DFT results

Task: estimate the r²SCAN result for a neutral vacant tin site in Pd3Sn2S2 (space group I213) (28-atom simulation cell, with respect to the elemental phases) (remark: doubtful: the cells may differ in a second way, such as a distortion that only some of them made, so their differences needn't come from the stated change).
Answer: defect formation energy 1.19 eV

Task: estimate the r²SCAN result for PrPd2Si2 (space group I4/mmm) (remark: not the ground state; doubtful: the cell isn't fully relaxed).
Answer: volume per atom 17.8 Å^3/atom